{"formula": "CdBi₃", "sg": "#221", "xc": "r2SCAN+rVV10", "formation energy [eV per atom]": 0.19}
{"formula": "Li2Ir", "sg": "P6/mmm", "xc": "r²SCAN", "formation energy [eV per atom]": -0.22}
{"formula": "Pb6SiO8", "sg": "P63mc", "xc": "r²SCAN", "formation energy [eV per atom]": -1.61}
{"formula": "Cr₉C₇N₂", "sg": "#71", "xc": "r²SCAN", "formation energy [eV per atom]": -0.06}
{"formula": "Sb₄Se₅S", "sg": "#4", "xc": "r2SCAN+rVV10", "formation energy [eV per atom]": -0.26}
{"formula": "CdPt₃O₄", "sg": "#223", "xc": "GGA-PBEsol", "formation energy [eV per atom]": -0.51}
{"formula": "NaBaTaNbO₅N", "sg": "#99", "xc": "r2SCAN+rVV10", "formation energy [eV per atom]": -2.72}
{"formula": "InAlO₂", "sg": "#33", "xc": "r²SCAN", "formation energy [eV per atom]": -2.25}
{"formula": "V₃Ni₂SiO", "sg": "#227", "xc": "r²SCAN", "formation energy [eV per atom]": -1.01}
{"formula": "NiCoO₃", "sg": "#148", "xc": "r2SCAN+U", "formation energy [eV per atom]": -1.05}
{"formula": "SrB₆O₄N₄", "sg": "#15", "xc": "HSE", "formation energy [eV per atom]": -2.01}
{"formula": "PdRe₂O₈", "sg": "#41", "xc": "vdW-DF3-opt2", "formation energy [eV per atom]": -1.41}
{"formula": "Bi₈SiF₆", "sg": "#1", "xc": "HSEsol", "formation energy [eV per atom]": -1.48}
{"formula": "Y₆Rh₅Cu", "sg": "#65", "xc": "r²SCAN", "formation energy [eV per atom]": -0.77}
{"formula": "HgGaAlGeAs₄", "sg": "#7", "xc": "r²SCAN", "formation energy [eV per atom]": -0.25}
{"formula": "Ba₂SnSbO₆", "sg": "#160", "xc": "r2SCAN+rVV10", "formation energy [eV per atom]": -2.41}
{"formula": "K₂Sb₄S₇", "sg": "#166", "xc": "r²SCAN", "formation energy [eV per atom]": -0.46}
{"formula": "ScTiTaMoC₄", "sg": "#186", "xc": "r²SCAN", "formation energy [eV per atom]": -0.66}
{"formula": "CaNiH3", "sg": "Pm-3m", "xc": "r²SCAN", "formation energy [eV per atom]": -0.52}
{"formula": "MgCd₂P₂", "sg": "#156", "xc": "r2SCAN+rVV10", "formation energy [eV per atom]": -0.27}
{"formula": "Mg₂AlNbO₆", "sg": "#146", "xc": "r²SCAN", "formation energy [eV per atom]": -3.05}
{"formula": "Be2AsN3", "sg": "Imm2", "xc": "HSE", "formation energy [eV per atom]": -0.61}
{"formula": "minium (Pb₃O₄)", "xc": "r²SCAN", "formation energy [eV per atom]": -1.16, "observed": "formation enthalpy = -171.7 kcal/mol (red lead, 298 K)"}
{"formula": "PbSn2Ge2Te3SeS", "sg": "R3m", "xc": "r2SCAN+rVV10", "formation energy [eV per atom]": -0.28}